First-principles data

- chalcopyrite MgSiAs2, (110) facet: the study of adsorption in HSE06+D4 (starting from r2SCAN's structures) adsorption energy of oxygen from HSE06 with the D4 dispersion correction 0.10 eV, adsorption energy of sulfur from HSE06 with the D4 dispersion correction -0.53 eV, oxygen adsorption energy minus sulfur adsorption energy using HSE06 with the D4 dispersion correction 0.63 eV
- Rb15Ga(BF4)Br12Cl3 (No. 160): r2SCAN+rVV10 G 7 GPa, E-modulus 19 GPa
- Mn2FeRh4Sb (No. 141), (103) facet: r2SCAN specific surface energy 1.72 J m⁻²
- zinc blende MgTe: r2SCAN ρ_calc 3.73 g/cm³, E_compound − E_competing phases -525 meV per atom, cohesive energy (E_coh) 3.05 eV per atom [experimental value: MgTe (phase not stated): cohesive energy = 132 kcal/mol, or 2.86 eV per atom (four-coordinate structure); MgTe (wurtzite, P63mc): density = 3.85 g/cm³]